Computed values

Crystal & Case & Method & Remark & Result \\
\hline
the reaction AlH3(N(CH3)3)* → AlH2(N(CH3)3)* + H* on Mo(110) precovered with 8.0 Cl per nm² & 1.12 nm² cell & harmonic transition-state theory on RPBE//rev-vdW-DF2 & the barrier may be too high, as the path starts above the reactants' lowest state; the saddle has no imaginary mode on a rigid slab; the layer rearranges into a higher form than its reference, and a lower one may exist; may be too fast, as any rise to the separated fragments isn't counted & log10 of the unblocked reaction probability per gas-surface encounter at 300 °C (no blocking by the layer) -7.3 \\
CH$_{3}$CH(CH$_{3}$)OH(ads) → CH$_{3}$CH(CH$_{3}$)O(ads) + H(ads) on Ir(111) at a PF$_{3}$ precoverage of 2.9 nm⁻² & periodic surface cell of 1.03 square nanometres & harmonic transition-state theory on RPBE//rev-vdW-DF2 & any barrier to entering the layer is left out; may be too fast, as any rise to the separated fragments isn't counted & log10 of the unblocked reaction probability per gas-surface encounter at 300 °C (no blocking by the layer) -12.3 \\
the reaction H2* → 2 H* on Rh(111) precovered with 2.5 (MeCp) per nm² & 1.57 nm² cell & harmonic transition-state theory on rev-vdW-DF2 & this method missed its lab check on clean surfaces' barriers; any barrier to entering the layer is left out; no saddle, as the path falls straight to the products & log10 of the unblocked reaction probability per gas-surface encounter at 300 °C (no blocking by the layer) -1.2 \\
HCHO(ads) → CH$_{2}$(ads) + O(ads) on Ru(0001) at a CH$_{2}$CHCHCH$_{2}$ precoverage of 2.0 nm⁻² & periodic surface cell of 1.02 square nanometres & harmonic transition-state theory on optB88-vdW//rev-vdW-DF2 & the same calculation in rev-vdW-DF2 missed its lab check on clean surfaces' barriers; any barrier to entering the layer is left out & log10 of the unblocked reaction probability per gas-surface encounter at 300 °C (no blocking by the layer) 0.0 \\
the reaction Sc(N(CH3)2)3* → Sc(CH3NCH2)(N(CH3)2)2* + H* on Al/Sc-terminated Al3Sc(111) precovered with 10.3 H per nm² & 2.03 nm² cell & harmonic transition-state theory on r²SCAN+rVV10//rev-vdW-DF2 & the same calculation in rev-vdW-DF2 missed its lab check on clean surfaces' barriers; may be too fast, as any rise to the separated fragments isn't counted & log10 of the unblocked reaction probability per gas-surface encounter at 300 °C (no blocking by the layer) 0.0 \\
the reaction SiHCl3* → SiCl3* + H* on Si-terminated C54-TiSi2(111) precovered with 8.8 Br per nm² & 1.36 nm² cell & harmonic transition-state theory on rev-vdW-DF2 & this method missed its lab check on clean surfaces' barriers; the layer has a lower arrangement that the search missed; the surface itself rearranges; the search may have missed a lower arrangement of the layer; may include a further rebuilding of the surface; the layer is metastable; may be too fast, as any rise to the separated fragments isn't counted & log10 of the unblocked reaction probability per gas-surface encounter at 300 °C (no blocking by the layer) -13.4 \\
Br loss from TiBr$_{4}$* to give TiBr$_{3}$* and Br* on the Al-terminated (110) facet of Al$_{3}$Ti already carrying 17.1 Al adatoms per nm² & periodic surface cell of 1.4 square nanometres & harmonic transition-state theory on RPBE//rev-vdW-DF2 & DFT didn't follow the whole path; may be too fast, as any rise to the separated fragments isn't counted & log10 of the probability of reaction per surface impingement from the gas at 300 °C -6.9 \\
reaction Ni(dmap)2* → Ni(dmap)* + dmap* on Al/Ni-terminated NiAl(110) precovered with 1.8 CH3CH(CH2)CH3 per nm² & 1.64 nm² cell, dmap: 1-dimethylamino-2-propoxide & harmonic transition-state theory on RPBE//rev-vdW-DF2 & the path may rise further; any barrier to entering the layer is left out; only an estimate, as no saddle converged; may be too fast, as any rise to the separated fragments isn't counted; DFT didn't follow the whole path & log10 of the unblocked reaction probability per gas-surface encounter at 300 °C (no blocking by the layer) -6.9 \\